Computed values

| Crystal | Case | Theory | Remark | Maxwell-averaged electron ionisation rate coefficient ⟨σv⟩ at T_e = 2 eV [m³/s] | Maxwell-averaged electron ionisation rate coefficient ⟨σv⟩ at T_e = 3 eV [m³/s] | Maxwell-averaged electron ionisation rate coefficient ⟨σv⟩ at T_e = 5 eV [m³/s] | Maxwell-averaged electron ionisation rate coefficient ⟨σv⟩ at T_e = 10 eV [m³/s] |
|---|---|---|---|---|---|---|---|
| gaseous Ga(NMe2)3 | name: tris(dimethylamido)gallium | binary-encounter-Bethe (BEB) theory on Hartree-Fock orbitals with an ωB97M-V threshold | not checked against measurements | 1.1e-15 | 6.7e-15 | 3.7e-14 | 1.8e-13 |
| gaseous TiCpBr3 | name: tribromo(cyclopentadienyl)titanium | binary-encounter-Bethe (BEB) theory on Hartree-Fock orbitals with an ωB97M-V threshold | not checked against measurements; Hartree-Fock's electronic state may differ from DFT's | 7.6e-16 | 6e-15 | 3.8e-14 | 1.8e-13 |
| gaseous Ni(CO)3(PMe3) | name: tricarbonyl(trimethylphosphine)nickel | binary-encounter-Bethe (BEB) theory on Hartree-Fock orbitals with an ωB97M-V threshold | not checked against measurements; its ionization threshold is unsure; Hartree-Fock's electronic state may differ from DFT's | 4.8e-16 | 3.2e-15 | 2.1e-14 | 1.2e-13 |
| gaseous NCl2 | name: nitrogen dichloride | binary-encounter-Bethe (BEB) theory on Hartree-Fock orbitals with an ωB97M-V threshold | not checked against measurements | 1.1e-16 | 1.1e-15 | 8.3e-15 | 4.8e-14 |
| gaseous CH3CHF2 | name: 1,1-difluoroethane | binary-encounter-Bethe (BEB) theory on Hartree-Fock orbitals with an ωB97M-V threshold | not checked against measurements | 2.6e-17 | 3.7e-16 | 3.8e-15 | 2.9e-14 |
| gaseous MoCl5(OH) | name: pentachloro(hydroxo)molybdenum | binary-encounter-Bethe (BEB) theory on Hartree-Fock orbitals with an ωB97M-V threshold | not checked against measurements; Hartree-Fock's electronic state may differ from DFT's | 2.6e-16 | 2.8e-15 | 2.2e-14 | 1.3e-13 |
| gaseous iBu | name: isobutyl radical | binary-encounter-Bethe (BEB) theory on Hartree-Fock orbitals with an ωB97M-V threshold | not checked against measurements | 2.7e-16 | 2e-15 | 1.3e-14 | 7e-14 |
| gaseous BCl2(PH3) | name: dichloro(phosphine)boron | binary-encounter-Bethe (BEB) theory on Hartree-Fock orbitals with an ωB97M-V threshold | not checked against measurements | 9e-16 | 4.6e-15 | 2.2e-14 | 1e-13 |
| gaseous Ga(NEt2)2 | name: bis(diethylamido)gallium | binary-encounter-Bethe (BEB) theory on Hartree-Fock orbitals with an ωB97M-V threshold | not checked against measurements | 1e-15 | 6.4e-15 | 3.8e-14 | 1.9e-13 |
| gaseous MoCpCl2 | name: dichloro(cyclopentadienyl)molybdenum | binary-encounter-Bethe (BEB) theory on Hartree-Fock orbitals with an ωB97M-V threshold | not checked against measurements; Hartree-Fock's electronic state may differ from DFT's | 6.3e-16 | 4.7e-15 | 2.9e-14 | 1.5e-13 |
| gaseous InCl3(NMe3) | name: trichloro(trimethylamine)indium | binary-encounter-Bethe (BEB) theory on Hartree-Fock orbitals with an ωB97M-V threshold | not checked against measurements | 4e-16 | 3.8e-15 | 2.7e-14 | 1.5e-13 |
| gaseous AgMe | name: methylsilver | binary-encounter-Bethe (BEB) theory on Hartree-Fock orbitals with an ωB97M-V threshold | not checked against measurements; Hartree-Fock's electronic state may differ from DFT's | 4e-16 | 2.5e-15 | 1.3e-14 | 6.2e-14 |
| gaseous Ta(NEt)Br3 | name: tribromo(ethylimido)tantalum | binary-encounter-Bethe (BEB) theory on Hartree-Fock orbitals with an ωB97M-V threshold | not checked against measurements; Hartree-Fock's electronic state may differ from DFT's | 5.7e-16 | 4.8e-15 | 3.2e-14 | 1.6e-13 |
| gaseous ZnCl2(CO) | name: carbonyldichlorozinc | binary-encounter-Bethe (BEB) theory on Hartree-Fock orbitals with an ωB97M-V threshold | not checked against measurements | 1.8e-16 | 1.8e-15 | 1.3e-14 | 7.3e-14 |
| gaseous SiH3(nBu) | name: butylsilane | binary-encounter-Bethe (BEB) theory on Hartree-Fock orbitals with an ωB97M-V threshold | not checked against measurements | 2.1e-16 | 2.2e-15 | 1.7e-14 | 9.8e-14 |
| gaseous Mo(O2CH)3 | name: tris(formato)molybdenum | binary-encounter-Bethe (BEB) theory on Hartree-Fock orbitals with an ωB97M-V threshold | not checked against measurements; Hartree-Fock's electronic state may differ from DFT's | 1.7e-16 | 1.6e-15 | 1.3e-14 | 8.4e-14 |